{"formula": "chalcopyrite-ordered In0.5Ga0.5As", "case": "substitutional Mg impurity at the Ga site (Mg_Ga), in the growth that favours it most", "xc": "r2SCAN+rVV10 with HSE06 band edges", "formation energy at the VBM for charge state 0 [eV]": 0.91, "formation energy at the VBM for charge state -1 [eV]": 0.93}
{"formula": "xenotime YPO4", "sg": "I41/amd", "case": "S on O's site", "xc": "r2SCAN with HSE06 band edges", "remark": "further charges may be stable", "(2+/0) charge transition level above the VBM [eV]": 1.53, "(2+/0) charge transition level below the CBM [eV]": 6.29, "(0/2-) charge transition level above the VBM [eV]": 6.21, "(0/2-) charge transition level below the CBM [eV]": 1.61}